Simulation summary

| Formula | Space group | Case | Method | Result |
|---|---|---|---|---|
| CuSbO3F | P-1 | T/K = 600 | r2SCAN | median speed (heat carriers along the worst direction) 1.6 km/s; median lifetime (heat carriers along the worst direction) 4.8 ps |
| PtSn3S8 | R-3m | T/K = 600 | r2SCAN+rVV10 | median speed (heat carriers along the best direction) 2.7 km/s; median lifetime (heat carriers along the best direction) 11 ps |
| AgS2 | C2/m | T/K = 600 | r2SCAN+rVV10 | median speed (heat carriers along the best direction) 1.8 km/s; median lifetime (heat carriers along the best direction) 3.9 ps |
| Ni3O4 | Cmmm | T/K = 600 | r2SCAN+U | median speed (heat carriers along the worst direction) 2.8 km/s; median lifetime (heat carriers along the worst direction) 8.5 ps |
| RbSb2 | C2/m | T/K = 600 | r2SCAN+rVV10 | median speed (heat carriers along the worst direction) 0.87 km/s; median lifetime (heat carriers along the worst direction) 3.8 ps |
| In4Se3S2 | C2/m | at 300 K | r2SCAN+rVV10 | median speed (heat carriers along the best direction) 1.5 km/s; median lifetime (heat carriers along the best direction) 6.9 ps |
| In3AsTe3 | Cm | T/K = 300 | r2SCAN+rVV10 | median speed (heat carriers along the best direction) 1.1 km/s; median lifetime (heat carriers along the best direction) 16 ps |
| ZrSnSeS3 | Pmn21 | at 300 K | r2SCAN+rVV10 | median speed (heat carriers along the worst direction) 1.4 km/s; median lifetime (heat carriers along the worst direction) 29 ps |
| Ca2GaSbSe5 | Cmc21 | T/K = 300 | r2SCAN+rVV10 | median speed (heat carriers along the worst direction) 1.4 km/s; median lifetime (heat carriers along the worst direction) 6.8 ps |
| Ga4B6O15 | R3 | T/K = 600 | r2SCAN | median speed (heat carriers along the best direction) 3.1 km/s; median lifetime (heat carriers along the best direction) 5.8 ps |
| Sc2GeBr2 | R-3m | T/K = 300 | r2SCAN+rVV10 | median speed (heat carriers along the worst direction) 1.2 km/s; median lifetime (heat carriers along the worst direction) 39 ps |
| Ca2P2Se6 | R-3 | T/K = 600 | r2SCAN+rVV10 | median speed (heat carriers along the worst direction) 1.3 km/s; median lifetime (heat carriers along the worst direction) 16 ps |
| CsTmZnSe3 | Cmcm | at 300 K | r2SCAN+rVV10 | median speed (heat carriers along the best direction) 1.2 km/s; median lifetime (heat carriers along the best direction) 10 ps |
| SrV3O7 | Pnma | T/K = 600 | r2SCAN+U | median speed (heat carriers along the best direction) 2.3 km/s; median lifetime (heat carriers along the best direction) 2.2 ps |
| LaYO2Te | I4mm | T/K = 300 | r2SCAN | median speed (heat carriers along the best direction) 2.0 km/s; median lifetime (heat carriers along the best direction) 4.6 ps |
| CaSb4Te7 | P-3m1 | at 300 K | r2SCAN+rVV10 | median speed (heat carriers along the best direction) 1.1 km/s; median lifetime (heat carriers along the best direction) 8.3 ps |
| AgTeO4 | P21/c | T/K = 600 | r2SCAN | median speed (heat carriers along the best direction) 2.4 km/s; median lifetime (heat carriers along the best direction) 8.2 ps |
| L-SbOF | - | T/K = 300 | r2SCAN+rVV10 | median speed (heat carriers along the worst direction) 1.3 km/s; median lifetime (heat carriers along the worst direction) 10 ps |
| AuAlSe2 | P42/m | T/K = 600 | r2SCAN+rVV10 | median speed (heat carriers along the worst direction) 0.80 km/s; median lifetime (heat carriers along the worst direction) 7.3 ps |
| KZnP | P63/mmc | T/K = 300 | r2SCAN | median speed (heat carriers along the best direction) 2.0 km/s; median lifetime (heat carriers along the best direction) 8.7 ps |
| beta-TeI | - | T/K = 300 | r2SCAN+rVV10 | median speed (heat carriers along the worst direction) 0.80 km/s; median lifetime (heat carriers along the worst direction) 15 ps |
| O1-NiO2 | - | T/K = 600 | r2SCAN+U+rVV10 | median speed (heat carriers along the worst direction) 1.6 km/s; median lifetime (heat carriers along the worst direction) 14 ps |
| PdSiSe3 | C2/m | T/K = 600 | r2SCAN+rVV10 | median speed (heat carriers along the best direction) 2.2 km/s; median lifetime (heat carriers along the best direction) 7.1 ps |
| BaRu2O6 | P-31m | T/K = 300 | r2SCAN | median speed (heat carriers along the worst direction) 1.7 km/s; median lifetime (heat carriers along the worst direction) 11 ps |
| Ca2MnGaS5 | Cmc21 | at 300 K | r2SCAN | median speed (heat carriers along the worst direction) 1.6 km/s; median lifetime (heat carriers along the worst direction) 8.4 ps |
| RhSiTe3 | R-3 | T/K = 600 | r2SCAN+rVV10 | median speed (heat carriers along the worst direction) 1.1 km/s; median lifetime (heat carriers along the worst direction) 56 ps |
| NaGdSe2 | R-3m | T/K = 300 | r2SCAN+rVV10 | median speed (heat carriers along the worst direction) 1.0 km/s; median lifetime (heat carriers along the worst direction) 12 ps |
| Ge2P2S6 | P21/c | at 300 K | r2SCAN | median speed (heat carriers along the best direction) 2.0 km/s; median lifetime (heat carriers along the best direction) 16 ps |
| Cu2NiO2 | C2/c | T/K = 300 | r2SCAN+U | median speed (heat carriers along the worst direction) 1.2 km/s; median lifetime (heat carriers along the worst direction) 7.4 ps |
| BaBiO2Cl | Cmcm | T/K = 300 | r2SCAN | median speed (heat carriers along the worst direction) 1.2 km/s; median lifetime (heat carriers along the worst direction) 23 ps |
| Ge3TeSe2 | P3m1 | T/K = 300 | r2SCAN+rVV10 | median speed (heat carriers along the worst direction) 1.2 km/s; median lifetime (heat carriers along the worst direction) 5.3 ps |
| clinopyroxene ZnSiO3 | C2/c | at 600 K | r2SCAN | median speed (heat carriers along the best direction) 2.5 km/s; median lifetime (heat carriers along the best direction) 0.49 ps |